{"compound": "HgZn2O3", "space_group": "Fdd2", "method": "HSE06", "remark": "doubtful", "calculated maximum bandgap in the neighbourhood of the Fermi energy [eV]": 0.927}